Simulation summary

AlPt6Sn (space group #123); r2SCAN; number of 5p electrons per tin atom in filled states: 2.5; occupied Sn 5p band centre relative to EF: -5.26 eV
HfIrMoTa (space group #216), 193Ir Mössbauer resonance; r2SCAN; Ir isomer shift δ (vs. Ir metal): 1.21 mm/s; Ir quadrupole splitting: 0.00 mm/s
BiCdSb (space group #2); r2SCAN+rVV10; electric field gradient Vzz at Cd: -16.7 ×10²¹ V/m²; Cd-site field-gradient asymmetry parameter: 0.48; electric field gradient Vzz at Bi: 33.6 ×10²¹ V/m²; Bi-site field-gradient asymmetry parameter: 0.89; magnitude of the Bi quadrupole coupling constant: 342 MHz; highest ν_NQR(Bi): 53.3 MHz
CaMo2Si2C (space group P4/mmm); r2SCAN; electric field gradient Vzz at Ca: -2.41 ×10²¹ V/m²; Ca-site field-gradient asymmetry parameter: 0.00; magnitude of the Ca quadrupole coupling constant: 2.38 MHz; highest ν_NQR(Ca): 0.509 MHz; electric field gradient Vzz at Mo: 18.4 ×10²¹ V/m²; Mo-site field-gradient asymmetry parameter: 0.44
B2La2N2NiRu (space group #115); r2SCAN; nearest-neighbour B–N distance: 1.48 Å; nearest-neighbour Ni–B distance: 2.18 Å; nearest-neighbour Ru–B distance: 2.18 Å; nearest-neighbour La–N distance: 2.54 Å
VHSe (space group P21/m); r2SCAN+rVV10; V 3d PDOS at EF (states/eV/V atom): 0.36; H 1s PDOS at EF (states/eV/H atom): 0.006; Se 4p PDOS at EF (states/eV/Se atom): 0.057
Pt4Zn (space group #87); r2SCAN; ε1 at 633 nm: -11; absorptive part ε2 of the complex permittivity for 633 nm light: 39
C12H8N2O4S3 (space group P21212); r2SCAN+rVV10; number of 2p electrons per nitrogen atom in filled states: 1.8; occupied N 2p band center relative to the valence band maximum: -8.05 eV; number of 3p electrons per sulfur atom in filled states: 3.8; occupied S 3p band center relative to the valence band maximum: -2.85 eV
Ba2CoO4 (space group #14); r2SCAN+U; 46 component of the elastic stiffness tensor in Voigt notation: -4.0 GPa
GaLa3Se6 (space group #36); r2SCAN+rVV10; 11 component of the elastic stiffness tensor in Voigt notation: 93.7 GPa; 12 component of the elastic stiffness tensor in Voigt notation: 35.3 GPa; 13 component of the elastic stiffness tensor in Voigt notation: 38.8 GPa; 22 component of the elastic stiffness tensor in Voigt notation: 81.2 GPa; 23 component of the elastic stiffness tensor in Voigt notation: 31.1 GPa; 33 component of the elastic stiffness tensor in Voigt notation: 94.4 GPa
AgBiC2O6 (space group #15); r2SCAN; bandgap pressure coefficient αP: 7.2 meV/GPa; theoretical volume deformation potential of the band gap aV: -0.28 eV; theoretical aV (lowest direct gap): -0.88 eV; bulk modulus B: 38.7 GPa
NbMnSi (space group Pnma); r2SCAN; Drude plasma energy ħΩ_p: 2.31 eV; RMS Fermi velocity: 3.16 ×10⁵ m/s; ρλ: 30.8 ×10⁻¹⁶ Ω m²; minimum plasma frequency: 2.23 eV; plasma frequency along the direction where it is highest: 2.42 eV; ρ × λ (best axis): 27.6 ×10⁻¹⁶ Ω m²